Simulation summary

According to B2GP-PLYP-D3(BJ)//ωB97X-D3(BJ), gaseous W(CO)4⁺ (doublet, cation of: tetracarbonyltungsten) has an electronic energy of the S = 3/2 state relative to the S = 1/2 state of 0.48 eV.
According to HSE06, C15 Mo₂Zr (space group No. 227) (r2SCAN structure) has a product of bulk resistivity and electron mean free path, ρ₀λ, for constant mean free path of 12.9 ×10⁻¹⁶ Ω m².
At the PBE0-D3(BJ)//ωB97X-D3(BJ) level, the gas-phase reaction of Al(CH₃)₃ with HN(CH₃)₂ to form Al(N(CH₃)₂)(CH₃)₂ by proton transfer and CH₄ elimination shows a Δ_rH(298 K) of -97.2 kJ mol⁻¹.
According to LAK on r2SCAN geometries, an O atom (bonded to 2 In, 1 Ga and 1 Zn; 3.25 Å from the defect) at an O vacancy (charge 0; the missing O was bonded to 2 In and 1 Ga; nearest metals Ga at 1.2 Å, In at 1.8 Å, In at 2.6 Å, Ga at 3.3 Å and Zn at 3.6 Å) in InGaZnO₄ in a low-density amorphous state at 5.53 g/cm³ (remark: such values missed their lab check; a learned potential made the glass) has a nuclear quadrupole coupling constant C_Q of ¹⁷O of -2.68 MHz.
According to ωB97X-D3(BJ), the product complex of the gas-phase protolysis RhF6 + N2H4 → Rh(NH2NH)F5 + HF (quartet) has a Rh-F internuclear distance for the bond broken in going from reactants to products of 3.59 angstrom, a Rh-F Mayer bond order (bond broken by the reaction) of 0.00, a H-N internuclear distance for the bond broken in going from reactants to products of 2.71 angstrom, a H-N Mayer bond order (bond broken by the reaction) of 0.00, a r(Rh–N) for the bond made in the reaction of 2.03 angstrom and a MBO of the Rh–N bond that forms in the reaction of 0.69.
At the r2SCAN+rVV10//rev-vdW-DF2 level, CHCHCCO* → C₂H₂* + CCO* on Cu(111) (remark: the same calculation in rev-vdW-DF2 missed its lab check) shows an energy barrier for the surface reaction from the adsorbed initial state of 1.23 eV.
At the ωB97M-V//ωB97X-D3(BJ) level, gaseous Si(NEt2)2 (name: bis(diethylamido)silicon) (remark: not checked against measurements) shows an ionisation energy (vertical) of 7.53 eV and an adiabatic ionization potential of 7.19 eV.
At the rev-vdW-DF2 level, the reaction CH3C* → CH3* + C* on Al-terminated Al3Ta(110) (remark: this method missed its lab check) shows an energy barrier for the surface reaction from the adsorbed initial state of 1.97 eV.
At the scalar-relativistic ωB97M-V level, the N + Kr system (two neutral atoms in free space) (lowest electronic state found, relative to the separate atoms) (remark: not checked against measurements) shows an interatomic potential energy U(r) at r = 0.125 Å of 11778.9 eV, an interatomic potential energy U(r) at r = 0.15 Å of 8482.5 eV, an interatomic potential energy U(r) at r = 0.2 Å of 4896.2 eV, an interatomic potential energy U(r) at r = 0.25 Å of 3158.6 eV, an interatomic potential energy U(r) at r = 0.3 Å of 2132.2 eV and an interatomic potential energy U(r) at r = 0.35 Å of 1461.2 eV.
At the PBEsol level, tetragonal (P42/nmc) Hf0.5Zr0.5O2 with Ga on 3.12% of the cation sites and Ta on 3.12% of the cation sites (stress-free, one quasi-random Hf15Zr15GaTaO64 cell) (remark: the same calculation in r2SCAN+rVV10 missed its lab check) shows a relative energy with respect to the ferroelectric Pca2_1 phase of 33.9 meV per formula unit.
At the B3LYP-D4/C-PCM with no outer waters level, [Bi(C₃H₄N₂)(OH)(H₂O)₅]2+ in water (distorted pentagonal bipyramidal, singlet, ligand bound by 1 ring N, protonated at ring N; ligand, in any protonation state: imidazole) shows an O–H bond length for the most positively charged H of 0.972 angstrom, a zero-point energy of 537.6 kJ mol⁻¹ and a number of atoms directly bonded to the bismuth atom of 7.
According to PBEsol ΔSCF on r2SCAN+rVV10 geometries, a C atom (in C3H9Si; bonded to 3 H and Si; one of 3 alike) of the adsorbed product of the step SiMe3(NMe2) → SiMe3* + NMe2* on bare Al(111) (coverage 0.91 per nm²) (remark: not checked against measurements; the product may have lower forms) has a shift in carbon 1s binding energy, after adding the work function of the surface without adsorbate, from that of C bonded to 3 H and one Si in N,N-dimethyltrimethylsilylamine vapour of -1.70 eV.